Crystal & Symmetry & System & Method & Remark & Surface energy [J m-2] & measured \\
\hline
ordered KCl0.5Br0.5(11-20) slab & R-3m, rhombohedral & 6.6 Å film & DFT-PBE & - & 0.25 & - \\
Ag2AlCu(11-20) slab & P3m1, trigonal & 7.1 Å film & DFT-PBEsol & - & 1.24 & - \\
CuSc(010) slab & Cmcm, orthorhombic & 4.9 Å film & DFT-PBE & doubtful: it includes the strain energy of another functional's geometry & 1.18 & - \\
MnP4Rh(110) slab & P2/m, monoclinic & 7.3 Å film & PBE+rVV10L & doubtful: it includes the strain energy of another functional's geometry & 1.64 & - \\
N3NbTi2(001) slab & I4/mmm, tetragonal & 6.4 Å film & LDA (VWN) & doubtful: it includes the strain energy of another functional's geometry & 1.85 & - \\
ordered Zr0.5Ti0.5O2(001) slab & P2/c, monoclinic & 10.2 Å film & MACE-MPA-0 (machine-learned potential) & - & 0.94 & - \\
matlockite (PbFCl) & P4/nmm & (100) surface, 4.1 Å film & DFT-PBE & - & 0.17 & - \\
Al5Mn2(100) slab & P4/mbm, tetragonal & 4.4 Å film & DFT-PBE & - & 1.62 & - \\
theta-aluminum(III) oxide(100) slab & - & 17.2 Å film & WC & doubtful: it includes the strain energy of another functional's geometry & 0.99 & Al2O3 (phase not stated): mean surface energy 0.9 J/m² \\
HfIrSi2(100) slab & Pmn21, orthorhombic & 4.0 Å film & PET-OMat-S (machine-learned potential) & - & 1.46 & - \\
MoNTi(100) slab & I-4m2, tetragonal & 8.5 Å film & DFT (LDA) & doubtful: it includes the strain energy of another functional's geometry & 2.36 & - \\
In2N5Sc2Y(010) slab & Imm2, orthorhombic & 7.0 Å film & DFT-PBE & - & 0.89 & - \\